DFT results

The reaction [CH3O3S]* + Ru(EtCp)2 → EtCp* + [CH3O3S]Ru(EtCp) (Ru(EtCp)2 = bis(ethylcyclopentadienyl)ruthenium) at a full inhibitor layer of methanesulfonic acid (bound by MeSO3H + OH* → CH3SO3* + H2O; 3.4 per nm²), less one molecule per cell, on a-SiO2 (4.1 OH/nm²) (1.45 nm² cell) was studied in HSE06-D3(BJ)//r²SCAN+rVV10 (remark: not checked against measurements; from a constrained structure, not a true saddle; one patch of a glass that a learned potential made; the constraint may raise the top; the slab has a lower form), where its transition-state energy referenced to the reactants at infinite separation equals 3.13 eV and its activation energy from the adsorbed state equals 4.08 eV.